As on Si's site with added H near the interface of SiO2 on Si0.75Ge0.25(001) strained to Si, at a depth of 3.5 Å in the Si$_{0.75}$Ge$_{0.25}$ from interface 1; HSE06 hybrid DFT (remark: one site in one model; the passivant doesn't stay bonded at the defect; its depth differs with its charge; not checked against measurements); binding energy (positive if bound) relative to interstitial H 8.3 Å into the Si0.75Ge0.25 (Fermi level at the VBM of Si0.75Ge0.25): -0.38 eV; binding energy (positive if bound) relative to interstitial H 8.3 Å into the Si0.75Ge0.25 (Fermi level at mid-gap of Si0.75Ge0.25): 0.54 eV; binding energy (positive if bound) relative to interstitial H 8.3 Å into the Si0.75Ge0.25 (Fermi level at the CBM of Si0.75Ge0.25): 0.54 eV